crystal & symmetry & case & method & density of states within about 0.4 eV of the Fermi energy [states/eV per atom] \\
\hline
intermetallic AgZn$_{7}$Ga$_{4}$ & P$\bar{3}$m1, no. 164 & neutral vacancy on the Ag sublattice (V$_\text{Ag}$), 48-site supercell & PBEsol & 0.317 \\